First-principles data

compound, theory, remark, result
P63mc ZnO(10-10) on P21/c HfO2(10-1), r²SCAN+rVV10, -, work of separation 1.83 J/m²; shortest distance across 1.99 Å; interface dipole -0.391 eV
Ni₂Si(100) (Pnma)/Au(111) (Fm3̄m), r²SCAN+rVV10, -, work of separation 2.76 J/m²; shortest distance across 2.44 Å; contact potential -0.624 eV
LuMg(100) (Pm3̄m)/TaB(111) (Cmcm), r²SCAN+rVV10, -, work of separation 3.55 J/m²; shortest distance across 2.33 Å; contact potential -1.17 eV
Li₃Sb(110) (Fm3̄m)/CdTe(110) (F4̄3m), r²SCAN+rVV10, -, work of separation 1.04 J/m²; shortest distance across 2.78 Å; interface dipole -0.0859 eV
Mo₂C(101) (Pbcn)/WN(101̄0) (P6̄m2), r²SCAN+rVV10, -, work of separation 2.92 J/m²; shortest distance across 1.99 Å; contact potential -0.633 eV
Fm-3m Au(111) on P63/mmc Ti2AlN(0001), r²SCAN+rVV10, -, work of separation 4.90 J/m²; shortest distance across 2.76 Å; contact potential 0.268 eV
"Pnma Sb2Se3(101) on I-42d ZnSnP2(110), fit 2", r²SCAN+rVV10, -, work of separation 0.370 J/m²; shortest distance across 2.27 Å; interface dipole -0.180 eV
Au(111) coating on HfSiO₄(101), r²SCAN+rVV10, this method failed a lab check: a work of adhesion's change between two substrates, work of separation 0.940 J/m²; work of adhesion (at most twice the metal's surface energy) 0.938 J/m²; contact angle 104 degrees
Sr₃GaN₃(101̄1) (P6₃/m)/AgAlTe₂(101) (I4̄2d), r²SCAN+rVV10, -, work of separation 0.894 J/m²; shortest distance across 2.12 Å; interface dipole -2.41 eV
Ni₂Ge(100) (Pnma)/NiSi₂(110) (Fm3̄m), r²SCAN+rVV10, -, work of separation 2.55 J/m²; shortest distance across 2.17 Å; contact potential 0.0873 eV
"PbS(100) (Fm3̄m)/CaSe(100) (Fm3̄m), coincidence cell 2", r²SCAN+rVV10, -, work of separation 0.421 J/m²; shortest distance across 3.06 Å; interface dipole 0.144 eV
"BeO(0001)A (P6₃mc)/LaAlO₃(101̄1) (R3̄c), coincidence cell 2", r²SCAN+rVV10, -, work of separation 2.73 J/m²; shortest distance across 1.49 Å; interface dipole -1.02 eV
CaF₂(111) (Fm3̄m)/GaSe(0001) (P6₃/mmc), r²SCAN+rVV10, -, work of separation 0.311 J/m²; shortest distance across 3.36 Å; interface dipole 0.361 eV
Si(100) (Fd3̄m)/Ba₂OTe(001) (P4/nmm), r²SCAN+rVV10, -, work of separation 0.759 J/m²; shortest distance across 2.69 Å; interface dipole 1.88 eV
Sn(101) (I4₁/amd)/Ti₂Se(100) (Pnnm), r²SCAN+rVV10, -, work of separation 2.24 J/m²; shortest distance across 2.79 Å; contact potential 0.291 eV
P3m1 CuScS2(11-20) on I-42d AgAlS2(103), r²SCAN+rVV10, -, work of separation 0.918 J/m²; shortest distance across 2.23 Å; interface dipole -1.17 eV